{"formula": "hexagonal Nb4NiInC2", "sg": "P-6m2", "case": "(11-20) surface, 6.2 Å film", "xc": "BLYP", "work function [eV]": 2.88}
{"formula": "rhombohedral Ta3V3Rh2", "sg": "R32", "case": "(10-10) surface, 8.0 Å film", "xc": "DFT-PBEsol", "work function [eV]": 4.20}
{"formula": "TaNb4Si3", "sg": "I4/mcm", "case": "(101) surface, 9.0 Å film", "xc": "r2SCAN+SOC", "work function [eV]": 3.97}
{"formula": "Mg2Y3Sc", "case": "(101)-cut slab, about 14 Å thick ({301} on the underlying tetragonal axes), with Ca for the outermost Mg", "xc": "hybrid DFT (HSE06)", "work function [eV]": 3.09}
{"formula": "TaWSi4", "sg": "P4/mmm", "case": "(101) surface, 12.0 Å film", "xc": "hybrid DFT (HSE06)", "work function [eV]": 5.08}
{"formula": "hexagonal CrRhAs", "sg": "P-62m", "case": "(10-10) surface, 16.6 Å film", "xc": "AM05", "remark": "not the ground state", "work function [eV]": 4.05}
{"formula": "tetragonal VPd2NiGe2", "sg": "P-4m2", "case": "(001) surface, 13.3 Å film", "xc": "DFT-PBEsol", "work function [eV]": 4.72}
{"formula": "Sc2PdSi2", "sg": "P4/mbm", "case": "(100) surface, 9.5 Å film", "xc": "hybrid DFT (HSE06)", "work function [eV]": 3.65}